DFT results

TiSiO4 (Cmmm), -0.75% uniaxial strain along [100] by GGA-PBE (remark: doubtful) -> static permittivity 125.5 [expt.: Ti0.5Si0.5O2 (alloy): static permittivity = 23 (sol-gel film calcined at 600 C, 0.5 kHz to 13 MHz, approximate)]
matlockite-type SrFBr (P4/nmm), +3.6% shear strain between [001] and [110] by GGA-PBEsol -> static permittivity 9.1
TiPtSi (F-43m), +0.5% uniaxial strain along [001] by GGA-PBE -> static permittivity 23.5
yavapaiite-type BaSnP₂O₈ by r²SCAN -> static permittivity 9.8
ordered Sn₀.₅Si₀.₅O₂ (No. 82), (110) plane strained biaxially by +1%, remaining dimensions unchanged by GGA-PBEsol -> static permittivity 5.0
tetragonal zirconia by GGA-PBEsol -> static permittivity 50.0 [expt.: static permittivity = 26 (tetragonal, ceramic, 298 K, at 100 kHz)]
Na3VO4 (I-42m) by GGA-PBEsol -> static permittivity 5.3
BaFCl (No. 129), constrained to the BaFBr lattice by GGA-PBE -> static permittivity 15.0